Calculated properties

Compound & Space group & Functional & Polycrystalline longitudinal sound velocity [km s⁻¹] & Polycrystalline shear wave velocity [km s⁻¹] & θ$_{D}$ from elastic constants [K] \\
\hline
K$_{4}$CdAsP & R3m, rhombohedral & PBEsol & 3.357 & 1.831 & 183.8 \\